Calculated properties

Task: estimate the PBEsol result for O at the Σ13 (510)[001] symmetric tilt grain boundary in fcc Cu (1.02 solute atoms per nm²) (remark: the same calculation in r2SCAN missed its lab check).
Answer: segregation energy from its most stable site in bulk Cu (negative if bound) (most stable site) -1.32 eV